Calculated properties

r2SCAN run on PdCuBe4 (F-43m, cubic) finished: total magnetic moment per atom = 0.00 μB/atom
r2SCAN+rVV10 run on NiZrS2 (P3m1, trigonal) finished: mean atomic volume = 16.8 Å³ per atom
HSE06 run on Sc2SnS5 (C2/m, monoclinic) finished: calculated minimum vertical gap between the valence and conduction bands = 2.31 eV
Boltzmann equation in r2SCAN run on GaO (Pbca, orthorhombic), temperature: 300 finished: BTE-calculated mean phonon thermal conductivity κph at 300 K using the r²SCAN functional = 23.28 W/m-K, smallest principal value of the lattice thermal conductivity tensor at 300 K calculated with the r²SCAN functional = 20.1 W/m-K, κph anisotropy ratio (max/min, 300 K, r2SCAN-BTE) = 1.26, mean phonon Γ/ω at 300 K (r2SCAN BTE) = 0.65 %, relative coherence contribution to the lattice thermal conductivity at 300 K (BTE, r2SCAN) = 0.69 %
r2SCAN+rVV10 run on RaHfTe3 (Pnma, orthorhombic) finished: total magnetic moment per atom = 0.00 μB/atom
DD-r2SCANH with spin-orbit coupling run on SrCaZnP2 (Cmc2_1, orthorhombic) finished: difference between the lowest direct and fundamental band gaps (E_dir − Eg) in DD-r2SCANH = 0.67 eV
HSE06 run on CdBe4Te5 (I-4m2) finished: calculated band gap = 2.48 eV
HSE06 run on chalcopyrite In0.5Al0.5As finished: total magnetic moment per atom = 0.00 μB/atom